orthorhombic HfSn2GeO8 (space group Cmm2, #35), neutral H_{i} defect, 24-atom cell, chemical potentials of the pure elements; LDA (remark: doubtful: it includes the strain energy of another functional's geometry); formation energy E_f: 0.3 eV
rhombohedral Ga2AlInO6 (space group R3, #146), neutral In_{Ga} defect (site 1 of 2), 40-atom cell, chemical potentials of the pure elements; PBE+D3(BJ) (remark: doubtful: it includes the strain energy of another functional's geometry); formation energy E_f: 1.3 eV
trigonal ScAl2N3 (space group P3m1, #156), neutral V_{Sc} defect, 24-atom cell, chemical potentials of the pure elements; PET-OMat-S (machine-learned potential); formation energy E_f: 8.9 eV
α-chromic oxide, neutral O_{i} defect, Cr-rich limit, 40-atom supercell; PW91 (remark: doubtful: it includes the strain energy of another functional's geometry); formation energy E_f: 6.8 eV
hexagonal magnesium sulphide (space group P63mc, #186), neutral V_{Mg} defect (site 3 of 4), S-rich limit, 64-atom supercell; PET-OMat-S (machine-learned potential); formation energy E_f: 2.4 eV
hexagonal GeHfO4 (space group P63mc, #186), neutral V_{O} defect (site 2 of 2), 36-atom cell, chemical potentials of the pure elements; LAK (remark: doubtful: it includes the strain energy of another functional's geometry); formation energy E_f: 4.1 eV
GeSi4C (space group P3m1), neutral C vacancy, 24-atom cell, from the pure elements; LDA (remark: doubtful: it includes the strain energy of another functional's geometry); formation energy E_f: -1.1 eV
monoclinic ordered NbAs0.5P0.5 (space group Cm, #8), neutral V_{As} defect (site 2 of 3), 36-atom cell, chemical potentials of the pure elements; PBE; formation energy E_f: 3.7 eV
monoclinic Y2TaNbO8 (space group C2, #5), neutral V_{Y} defect (site 2 of 2), 24-atom cell, chemical potentials of the pure elements; PBE (remark: doubtful: the cell isn't fully relaxed); formation energy E_f: 14.7 eV
D023 ZrAl3 (space group I4/mmm), neutral Al-on-Zr antisite, 40-atom cell, Al-rich; PBEsol; formation energy E_f: 0.8 eV
LiCrAsBr (space group P3m1), neutral Cr-on-Li antisite, 36-atom cell, from the pure elements; PBE; formation energy E_f: 2.3 eV
orthorhombic Au2PbP2 (space group Cmcm, #63), neutral V_{Au} defect (2-fold site), 30-atom cell, chemical potentials of the pure elements; PET-MAD-S 1.6 (machine-learned potential); formation energy E_f: 0.9 eV